thermal ALD of Cu on Cu(111) from Cu(P(CH₃)₃)Cp, then NH₃ (doses: 10 Pa for 2 s then 100 Pa for 10 s, with 5 s purges) was studied in a mean-field microkinetic model on RPBE//rev-vdW-DF2 (worse than guessing on published processes) (remark: this model missed its lab check; the precursor already loosens a ligand as it lands; the model has no sink for the precursor's carbon, so any that stays limits growth; no growth of Cu; that may be false, as this functional puts deposition too far uphill), where its net Cu growth per cycle (100 °C) equals 0.00 atoms/nm², its net Cu growth per cycle (200 °C) equals 0.00 atoms/nm², its net Cu growth per cycle (300 °C) equals 0.00 atoms/nm² and its net Cu growth per cycle (400 °C) equals 0.00 atoms/nm².